formula & symmetry & method & result \\
\hline
PbCu$_2$O$_2$ & C2/c & r2SCAN & energy separation between the two highest valence bands 0.20 eV \\
Cu3Al & I4/mmm & r2SCAN & unscreened Drude plasma energy 8.73 eV; unscreened plasma energy (minimum over polarisation directions) 8.45 eV; energy of the lowest plasmon mode 17.93 eV; localised surface plasmon Q factor (−ε$_1$/ε$_2$) for 633 nm light 3.8; solar absorptance α$_s$ (opaque) 22 %; visible light transmission (VLT) through a 10 nm film 54 % \\
C$_{14}$H$_{11}$N$_3$O$_2$ & P-1 & r2SCAN+rVV10 & electron effective mass m* 11.00 m_0 \\
La$_2$PdAl & P4/mmm & r2SCAN & R(450 nm) 55 %; R(550 nm) 59 %; R(633 nm) 62 %; R(650 nm) 62 % \\
TmZrSb & I4/mmm & r2SCAN & absorption cross section per unit volume of a small sphere in water from 400 to 700 nm 16 μm²/μm³; absorption cross section per unit volume of a small sphere in water from 700 to 1350 nm 8.1 μm²/μm³ \\
BaGdCuSe$_2$S & Cmcm & r2SCAN+rVV10 & ΔE$_f$ -1.90 eV/atom \\
Zr$_2$PdGa & Amm2 & r2SCAN & palladium site moment 0.04 μB \\
Sc$_4$AsSe$_3$ & Cmmm & r2SCAN & average interband contribution to Im(ε) in the 800–2500 nm range 13 \\
Zr$_2$O & P-31m & HSE06 & computed energy gap 0.00 eV \\
Na$_2$TlCaF$_8$ & Pmmm & r2SCAN & D(E$_F$) with spin-orbit interaction 0.34 per eV per atom \\
InGa$_6$Sn & Amm2 & r2SCAN & D(E$_F$) with spin-orbit interaction 0.39 per eV per atom \\
PdCu7 & Fm-3m & r2SCAN & ⟨q$_{Bader}$⟩(Pd) -0.43 e; ⟨q$_{Bader}$⟩(Cu) 0.06 e \\
MnCrCl$_6$ & C2 & r2SCAN+U+rVV10 & maximum local spin magnetic moment μ$_{spin}$ within a sphere 3.79 μB \\
V$_2$WRu & Fm-3m & r2SCAN & Im ε$_{inter}$ at ħω = 0.5 eV 83; Im ε$_{inter}$ at ħω = 0.75 eV 214; Im ε$_{inter}$ at ħω = 1 eV 76; Im ε$_{inter}$ at ħω = 1.25 eV 48; Im ε$_{inter}$ at ħω = 1.5 eV 38; Im ε$_{inter}$ at ħω = 2 eV 36 \\
Ra$_2$Si$_5$N$_8$ & Pmn2$_1$ & r2SCAN & volume per atom 12.9 Å3/atom \\
Hf$_2$NiPdSn$_2$ & Pm & HSE06 & computed energy gap 0.29 eV \\
Y6AsTe5 & C2/m & r2SCAN+rVV10 & D(E$_F$) with spin-orbit interaction 0.47 per eV per atom \\
KYVCl6 & P-31c & HSE06 & computed lowest direct bandgap 4.30 eV \\
Sr$_3$Be$_2$O$_5$ & P2$_1$/c & r2SCAN & shear modulus μ 48.9 GPa; modulus of elasticity in tension 120 GPa; ν 0.23; density ρ 4.31 g/cm^3; K 60.5 GPa; universal anisotropy index (5G_V/G$_R$ + K$_V$/K$_R$ − 6) 2.0 \\
MgHg2Se3 & Imm2 & r2SCAN+rVV10 & elastic modulus c$_{44}$ 20.8 GPa; elastic modulus c$_{55}$ 21.0 GPa; elastic modulus c$_{66}$ 7.7 GPa \\
CrNiPt$_2$ & I4/mmm & r2SCAN & average Bader volume per Cr atom 9.4 Å³; average Bader volume per Ni atom 10.6 Å³; average Bader volume per Pt atom 17.4 Å³ \\
C9H11AlO2Se & P-1 & r2SCAN+rVV10 & elastic modulus c$_{45}$ 0.6 GPa; elastic modulus c$_{46}$ -2.2 GPa; elastic modulus c$_{56}$ -3.1 GPa \\
C$_5$H$_6$MnN$_2$O$_6$ & P2$_1$/c & r2SCAN+U+rVV10 & maximum local spin magnetic moment μ$_{spin}$ within a sphere 4.24 μB; total energy of the lowest non-AM ordering minus that of the lowest AM ordering -0.1 meV per magnetic atom \\
MnGe$_6$Se$_8$ & R-3 & r2SCAN+rVV10 & volume per atom 24.6 Å3/atom \\
FrInBi2 & C2/c & r2SCAN+rVV10 & E$_F$-referenced center of mass of the occupied Bi 6p partial DOS -2.19 eV \\
WMnAl$_2$ & P4mm & r2SCAN & net magnetic moment μ 0.00 μB per atom \\
potassium hexafluoroaurate(V) (KAuF$_6$) & R-3m & r2SCAN & K$_0$ 22 GPa \\
Ba$_3$Au$_4$ & Cmcm & r2SCAN & average Bader volume per Ba atom 28.0 Å³; average Bader volume per Au atom 32.8 Å³ \\
MgTiCu$_4$Zn$_2$ & P4/mmm & r2SCAN & Im ε$_{inter}$ at ħω = 3 eV 22; Im ε$_{inter}$ at ħω = 5 eV 10 \\
Pd$_3$Cu$_2$Au$_8$ & P2/m & r2SCAN & unscreened Drude plasma energy 5.30 eV; unscreened plasma energy (minimum over polarisation directions) 4.98 eV; localised surface plasmon Q factor (−ε$_1$/ε$_2$) for 633 nm light 0.56; solar absorptance α$_s$ (opaque) 32 %; visible light transmission (VLT) through a 10 nm film 31 %; energy width ΔE of the hyperbolic window 0.00 eV \\
C$_{18}$H$_{11}$ClN$_2$S & P-1 & r2SCAN+rVV10 & distance to the convex hull 284 meV per atom; cohesive energy 5.35 eV/atom; density ρ 1.50 g/cm^3 \\
Pb$_3$Se$_2$Br$_2$ & C2/m & r2SCAN+rVV10 & energy separation between the two highest valence bands 0.66 eV \\